NiSrGe2 in Cmcm | r2SCAN | highest phonon frequency ω_max: 244 cm⁻¹ | mean phonon frequency: 146 cm⁻¹ | first-moment Debye temperature: 281 K | largest phonon band gap: 0 cm⁻¹ | zero-point energy: 27.2 meV per atom | specific heat capacity at constant volume c_V (T = 298 K): 0.327 J g⁻¹ K⁻¹
Co7Hf4Ge6 in Im-3m | r2SCAN | highest phonon frequency ω_max: 322 cm⁻¹ | mean phonon frequency: 188 cm⁻¹ | first-moment Debye temperature: 361 K | largest phonon band gap: 0 cm⁻¹ | zero-point energy: 35.0 meV per atom | specific heat capacity at constant volume c_V (T = 298 K): 0.252 J g⁻¹ K⁻¹
Zn4Cu2Sr9O14 in C2/m | r2SCAN | highest phonon frequency ω_max: 677 cm⁻¹ | maximum ω_LO(Γ): 676 cm⁻¹ | mean phonon frequency: 258 cm⁻¹ | first-moment Debye temperature: 495 K | largest phonon band gap: 12 cm⁻¹ | zero-point energy: 48.0 meV per atom
BaSn3S4 in Cmcm | r²SCAN+rVV10 (remark: has imaginary modes; may be too low, without LO-TO splitting) | highest phonon frequency ω_max: 293 cm⁻¹
CoBaTeO6 in C2 | r²SCAN+U | highest phonon frequency ω_max: 716 cm⁻¹ | maximum ω_LO(Γ): 713 cm⁻¹ | mean phonon frequency: 379 cm⁻¹ | first-moment Debye temperature: 727 K | largest phonon band gap: 41 cm⁻¹ | zero-point energy: 70.5 meV per atom
WZn2SrN4 in I-42m | r2SCAN | highest phonon frequency ω_max: 906 cm⁻¹ | mean phonon frequency: 337 cm⁻¹ | first-moment Debye temperature: 646 K | largest phonon band gap: 152 cm⁻¹ | zero-point energy: 62.7 meV per atom | specific heat capacity at constant volume c_V (T = 298 K): 0.340 J g⁻¹ K⁻¹
manganic phosphate in Pnma | r²SCAN+U | highest phonon frequency ω_max: 1164 cm⁻¹ | maximum ω_LO(Γ): 1163 cm⁻¹ | mean phonon frequency: 496 cm⁻¹ | first-moment Debye temperature: 951 K | largest phonon band gap: 136 cm⁻¹ | zero-point energy: 92.2 meV per atom
BaMnB2O6 in R-3 | r²SCAN+U | highest phonon frequency ω_max: 1345 cm⁻¹ | maximum ω_LO(Γ): 1321 cm⁻¹ | mean phonon frequency: 519 cm⁻¹ | first-moment Debye temperature: 996 K | largest phonon band gap: 203 cm⁻¹ | zero-point energy: 96.5 meV per atom
Pb3SbBr3 in P21/m | r²SCAN+rVV10 | highest phonon frequency ω_max: 144 cm⁻¹ | maximum ω_LO(Γ): 140 cm⁻¹ | mean phonon frequency: 75 cm⁻¹ | first-moment Debye temperature: 144 K | largest phonon band gap: 0 cm⁻¹ | zero-point energy: 13.9 meV per atom
alpha-calcium tetrahydroborate in Fddd | r2SCAN (remark: has imaginary modes) | highest phonon frequency ω_max: 2486 cm⁻¹ | maximum ω_LO(Γ): 2483 cm⁻¹
barium diselenide in C2/c | r²SCAN+rVV10 | highest phonon frequency ω_max: 253 cm⁻¹ | mean phonon frequency: 107 cm⁻¹ | first-moment Debye temperature: 206 K | largest phonon band gap: 76 cm⁻¹ | zero-point energy: 20.0 meV per atom | specific heat capacity at constant volume c_V (T = 298 K): 0.246 J g⁻¹ K⁻¹
RhErSr3O6 in R-3c | r2SCAN | highest phonon frequency ω_max: 604 cm⁻¹ | maximum ω_LO(Γ): 604 cm⁻¹ | mean phonon frequency: 291 cm⁻¹ | first-moment Debye temperature: 558 K | largest phonon band gap: 19 cm⁻¹ | zero-point energy: 54.1 meV per atom
NbRhSr4O8 in Cmmm | r2SCAN | highest phonon frequency ω_max: 861 cm⁻¹ | mean phonon frequency: 302 cm⁻¹ | first-moment Debye temperature: 580 K | largest phonon band gap: 32 cm⁻¹ | zero-point energy: 56.2 meV per atom | specific heat capacity at constant volume c_V (T = 298 K): 0.423 J g⁻¹ K⁻¹
delta-caesium lead iodide | r²SCAN+rVV10 | highest phonon frequency ω_max: 121 cm⁻¹ | maximum ω_LO(Γ): 121 cm⁻¹ | mean phonon frequency: 61 cm⁻¹ | first-moment Debye temperature: 116 K | largest phonon band gap: 0 cm⁻¹ | zero-point energy: 11.3 meV per atom
MnFeP4O12 in C2/c | r²SCAN+U | highest phonon frequency ω_max: 1364 cm⁻¹ | maximum ω_LO(Γ): 1351 cm⁻¹ | mean phonon frequency: 515 cm⁻¹ | first-moment Debye temperature: 988 K | largest phonon band gap: 105 cm⁻¹ | zero-point energy: 95.8 meV per atom
RbPb2Br5 in I4/mcm | r²SCAN+rVV10 | highest phonon frequency ω_max: 155 cm⁻¹ | maximum ω_LO(Γ): 153 cm⁻¹ | mean phonon frequency: 79 cm⁻¹ | first-moment Debye temperature: 152 K | largest phonon band gap: 0 cm⁻¹ | zero-point energy: 14.7 meV per atom
In2TeSe2 in C2/m | r²SCAN+rVV10 | highest phonon frequency ω_max: 243 cm⁻¹ | maximum ω_LO(Γ): 243 cm⁻¹
VAlO3 in P-1 | r²SCAN+U | highest phonon frequency ω_max: 799 cm⁻¹ | maximum ω_LO(Γ): 786 cm⁻¹ | mean phonon frequency: 436 cm⁻¹ | first-moment Debye temperature: 837 K | largest phonon band gap: 0 cm⁻¹ | zero-point energy: 81.1 meV per atom
O3-sodium cobalt oxide in R-3m | r²SCAN+U | highest phonon frequency ω_max: 680 cm⁻¹ | maximum ω_LO(Γ): 680 cm⁻¹ | mean phonon frequency: 404 cm⁻¹ | first-moment Debye temperature: 775 K | largest phonon band gap: 32 cm⁻¹ | zero-point energy: 75.1 meV per atom
ZnCaSrP2 in Cmc21 | r2SCAN | highest phonon frequency ω_max: 334 cm⁻¹ | maximum ω_LO(Γ): 334 cm⁻¹ | mean phonon frequency: 184 cm⁻¹ | first-moment Debye temperature: 352 K | largest phonon band gap: 0 cm⁻¹ | zero-point energy: 34.2 meV per atom
10H-carborundum in P3m1 | r2SCAN | highest phonon frequency ω_max: 978 cm⁻¹ | maximum ω_LO(Γ): 978 cm⁻¹ | mean phonon frequency: 602 cm⁻¹ | first-moment Debye temperature: 1156 K | largest phonon band gap: 111 cm⁻¹ | zero-point energy: 112.0 meV per atom [experimental value: SiC (3C (zincblende), F-43m): zone-centre LO phonon = 974 cm⁻¹ (inelastic X-ray scattering); SiC (3C, F-43m): Debye temperature = 1200 K]
GeTeSe in C2/m | r²SCAN+rVV10 | highest phonon frequency ω_max: 293 cm⁻¹ | mean phonon frequency: 131 cm⁻¹ | first-moment Debye temperature: 251 K | largest phonon band gap: 32 cm⁻¹ | zero-point energy: 24.3 meV per atom | specific heat capacity at constant volume c_V (T = 298 K): 0.256 J g⁻¹ K⁻¹
Ag2TeO5 in Cc | r2SCAN | highest phonon frequency ω_max: 761 cm⁻¹ | maximum ω_LO(Γ): 761 cm⁻¹ | mean phonon frequency: 331 cm⁻¹ | first-moment Debye temperature: 636 K | largest phonon band gap: 53 cm⁻¹ | zero-point energy: 61.6 meV per atom
langasite-type strontium tantalum gallium silicate | r2SCAN | highest phonon frequency ω_max: 1037 cm⁻¹ | maximum ω_LO(Γ): 1034 cm⁻¹ | mean phonon frequency: 396 cm⁻¹ | first-moment Debye temperature: 760 K | largest phonon band gap: 84 cm⁻¹ | zero-point energy: 73.6 meV per atom
InGeNbO6 in P42nm | r2SCAN | highest phonon frequency ω_max: 828 cm⁻¹ | mean phonon frequency: 386 cm⁻¹ | first-moment Debye temperature: 740 K | largest phonon band gap: 17 cm⁻¹ | zero-point energy: 71.7 meV per atom | specific heat capacity at constant volume c_V (T = 298 K): 0.441 J g⁻¹ K⁻¹
ScMgCu3Se4 in P-43m | r2SCAN | highest phonon frequency ω_max: 353 cm⁻¹ | maximum ω_LO(Γ): 353 cm⁻¹ | mean phonon frequency: 156 cm⁻¹ | first-moment Debye temperature: 299 K | largest phonon band gap: 16 cm⁻¹ | zero-point energy: 29.0 meV per atom
SrBa3N2F2 in Cm | r2SCAN | highest phonon frequency ω_max: 452 cm⁻¹ | maximum ω_LO(Γ): 451 cm⁻¹ | mean phonon frequency: 158 cm⁻¹ | first-moment Debye temperature: 303 K | largest phonon band gap: 0 cm⁻¹ | zero-point energy: 29.4 meV per atom
alpha-(UO2)2(C2O4)(OH)2·2H2O | r²SCAN+rVV10 | highest phonon frequency ω_max: 3561 cm⁻¹ | maximum ω_LO(Γ): 3561 cm⁻¹ | mean phonon frequency: 789 cm⁻¹ | first-moment Debye temperature: 1514 K | largest phonon band gap: 1373 cm⁻¹ | zero-point energy: 146.7 meV per atom
Rb2Si4O9 in P63/m | r2SCAN | highest phonon frequency ω_max: 1206 cm⁻¹ | mean phonon frequency: 485 cm⁻¹ | first-moment Debye temperature: 930 K | largest phonon band gap: 149 cm⁻¹ | zero-point energy: 90.1 meV per atom | specific heat capacity at constant volume c_V (T = 298 K): 0.570 J g⁻¹ K⁻¹
Sn7Ti3O20 in Cmmm | r2SCAN | highest phonon frequency ω_max: 780 cm⁻¹ | mean phonon frequency: 384 cm⁻¹ | first-moment Debye temperature: 736 K | largest phonon band gap: 0 cm⁻¹ | zero-point energy: 71.4 meV per atom | specific heat capacity at constant volume c_V (T = 298 K): 0.428 J g⁻¹ K⁻¹
Fe2SrO4 in P21/m | r²SCAN+U | highest phonon frequency ω_max: 620 cm⁻¹ | maximum ω_LO(Γ): 589 cm⁻¹ | mean phonon frequency: 325 cm⁻¹ | first-moment Debye temperature: 623 K | largest phonon band gap: 0 cm⁻¹ | zero-point energy: 60.4 meV per atom
Cu2LaF6 in C2/m | r2SCAN (remark: may be too low, without LO-TO splitting) | highest phonon frequency ω_max: 473 cm⁻¹